Simulation summary

formula	symmetry	case	method	remark	result
aqueous-phase SO3²⁻	-	singlet; ligand, in any protonation state: sulfite	ωB97M-V/SMD//B3LYP-D4 with no outer waters	-	HOMO eigenvalue -7.497 eV; orbital energy of the possibly diffuse LUMO 1.403 eV; gas-to-solution transfer energy (continuum solvent model) -1006.7 kJ mol⁻¹; total dipole moment (COM origin) 2.82 D
an O vacancy near the interface of amorphous Hf0.5Zr0.5O2 on amorphous SiO2	-	5.6 Å into the amorphous Hf0.5Zr0.5O2 from interface 1, at a site bonded to 3 Zr	TASK	one site in one model; shallow levels aren't counted; a lower structure may be missing	stable defect charge at EF − EV = 0, with EV that of a-Hf0.5Zr0.5O2 2 e; equilibrium defect charge in the n-type limit, EF = EC of amorphous Hf0.5Zr0.5O2 -2 e
otherwise clean 2×1 surface of fully strained Si0.5Ge0.5(001) on Si, in-plane strain −2.0%	-	reaction SiH2CH3* → SiH2* + CH3* (decomposition of an adsorbed fragment; the group's CH3 moves to a surface Si atom that is three or more bonds from its site, and its Si atom bonds to a surface Ge atom that is two bonds from its site) at the two atoms of one dimer (Si-SiH2CH3 and Si-H), surface cell area 2.36 nm²	transition-state theory on rev-vdW-DF2//r²SCAN+rVV10	r2SCAN+rVV10 missed its lab check on barriers; a state with two lone dangling bonds may have a lower, spin-polarized form; one random arrangement of the alloy	log10 of the rate constant in s⁻¹ from the start of the path at 400 °C 3.0; log10 of the rate constant in s⁻¹ from the start of the path at 600 °C 5.1; log10 of the rate constant in s⁻¹ from the start of the path at 800 °C 6.4; log10 of the rate constant in s⁻¹ from the start of the path at 1000 °C 7.3
wurtzite GaN	P63mc	B on Ga's site next to F on N's site, charge +2, atom: B with 3 N at 1.52 to 1.53 Å, part of the defect	r²SCAN ΔSCF	such values missed their lab check, which had only other elements	ΔEB(B 1s) relative to B_Ga (q = 0) 0.69 eV; initial-state contribution to the B 1s core-level shift relative to substitutional B on the Ga site in charge state 0 0.63 eV; final-state screening term in ΔEB(B 1s) relative to B_Ga(q = 0) 0.06 eV
H2O adsorbed on β-Si3N4(0001) with 6.0 Si-H and 6.0 NH per nm²	-	coverage 0.67 per nm², intact	HSE06-D3//r²SCAN+rVV10	not checked against measurements	adsorption energy, defined as E(adsorbate/surface) − E(surface) − E(free adsorbate) -0.38 eV
amorphous Si2N2O	-	reaction Si-O + H2 → Si-H + H-O of one molecule with one Si-O bond, at one 1.6 Å bond picked as typical, with the attacked Si bonded to 3 O and 1 N, and the leaving O to 2 Si at an angle of 145° to the bond	transition-state theory on r²SCAN+rVV10	not checked against measurements; a learned potential made the glass; other bonds change too; the attacked bond doesn't fully break; no tunnelling or back reaction	common logarithm of the preexponential factor A in s⁻¹ (T = 25 °C, zero-point contribution included) 11.0; base-10 logarithm of the unimolecular rate constant in s⁻¹ for reaction of the pre-reactive complex at 400 °C -11.3; lg r at 400 °C (reaction frequency r per bond in s⁻¹, gas uptake equilibrated at 1 bar) -16.2; common logarithm of the preexponential factor A in s⁻¹ (T = 400 °C, zero-point contribution included) 11.2; base-10 logarithm of the unimolecular rate constant in s⁻¹ for reaction of the pre-reactive complex at 900 °C -1.8; lg r at 900 °C (reaction frequency r per bond in s⁻¹, gas uptake equilibrated at 1 bar) -6.6
amorphous Al2O3 film surface with an areal OH density of 7.2/nm²	-	reaction O-H* + Hf(MeCp)2Me(OMe) → O-Hf(MeCp)2Me* + MeOH (Hf(MeCp)2Me(OMe) = methoxo(methyl)bis(methylcyclopentadienyl)hafnium), 2.22 nm² supercell, gas pressure 10 Pa	transition-state theory on rev-vdW-DF2//r²SCAN+rVV10	this method missed its lab check on sticking probabilities; a lower path may exist; includes a rearrangement of the surface; one patch of a glass that a learned potential made; the slab has a lower form; with estimated vibrations	log10(r_net / s⁻¹) per site at 150 °C, competing reactions neglected 0.5; log10(r_net / s⁻¹) per site at 250 °C, competing reactions neglected -0.5; log10(r_net / s⁻¹) per site at 350 °C, competing reactions neglected -1.1; log10(r_net / s⁻¹) per site at 450 °C, competing reactions neglected -1.6
wurtzite ZnO	P63mc	Ag migration by the interstitial mechanism, path: the lowest for long-range travel within one plane, charge +1	DFT-r2SCAN	a rival form or path lies close; not checked against measurements	minimum eigenvalue of ΔPij = Pij(saddle) − ⟨Pij(ground state)⟩, averaged over orientations, P being the elastic dipole tensor (positive for expansion) 2.2 eV; intermediate principal value of the saddle-point elastic dipole tensor relative to the orientation-averaged ground state (positive = expansive) 3.3 eV; maximum eigenvalue of the elastic dipole difference P_saddle − ⟨Pgs⟩, with ⟨ ⟩ the average over orientations (positive = expansive) 3.4 eV
Ni–Tc pair (neutral atoms, isolated)	-	most stable electronic state found, E = 0 for the dissociated atoms	scalar-relativistic r²SCAN	not checked against measurements; r2SCAN's free Tc atom has a configuration that isn't the lowest in CCSD(T)	V(r = 0.9 Å) 180.9 eV; V(r = 1 Å) 108.5 eV; V(r = 1.1 Å) 65.12 eV; V(r = 1.2 Å) 38.77 eV; V(r = 1.3 Å) 22.62 eV; V(r = 1.4 Å) 12.75 eV
CF2OH + F channel of gas-phase CF3OH dissociation	-	parent molecule: trifluoromethanol	B2GP-PLYP-D3(BJ)//ωB97X-D3(BJ)	not checked against measurements	BDE(0 K) 5.34 eV
Ta(NMe2)5 adsorbed on fluorinated monoclinic ZrO2(-111), with 18.0 F per nm²	-	coverage 0.75 per nm², intact	r²SCAN+rVV10	not checked against measurements; the surface is metastable, as it has a lower form; a bond of the surface opens	adsorption energy, defined as E(adsorbate/surface) − E(surface) − E(free adsorbate) -1.70 eV
SiO2(101) surface (α-cristobalite) bearing 4.9 OH/nm² as single silanols	-	reaction O-Hf(NEtMe)3* + HCOOH → O-Hf(NEtMe)2(O2CH)* + HNEtMe (co-reactant's ligand exchange; following O-H* + Hf(NEtMe)4 → O-Hf(NEtMe)3* + HNEtMe; the grafted Hf is bonded to one O and one OH of the surface), surface cell area 1.63 nm²	HSE06-D3(BJ)//r²SCAN+rVV10	r2SCAN+rVV10 missed its lab check on barriers; a higher saddle may lie on the way; a lower path may exist; the saddle may be that of another motion	Ea (relative to the adsorbed state) 0.54 eV; apparent barrier referenced to separated reactants -0.16 eV